{"compound": "K2SbF6", "space_group": "P42/mnm", "method": "r²SCAN", "K 3p orbital occupancy per atom": 6.0, "K 3p-band center vs. VBM (occupied states) [eV]": -13.19, "Sb 5s orbital occupancy per atom": 1.3, "Sb 5s-band center vs. VBM (occupied states) [eV]": -7.26, "Sb 5p orbital occupancy per atom": 0.9, "Sb 5p-band center vs. VBM (occupied states) [eV]": -7.08}
{"compound": "La5O4(TeO3)2Cl3", "space_group": "C2/m", "method": "r²SCAN", "La 5d orbital occupancy per atom": 1.1, "La 5d-band center vs. VBM (occupied states) [eV]": -1.96, "La 4f orbital occupancy per atom": 0.2, "La 4f-band center vs. VBM (occupied states) [eV]": -1.05, "Te 5s orbital occupancy per atom": 1.3, "Te 5s-band center vs. VBM (occupied states) [eV]": -8.08}